Simulation summary

Within GGA-PBEsol, C6 Ge1 La2 Zn1 (space group P-6m2, No. 187) is found to have a net spin moment of 0.00 μB/atom.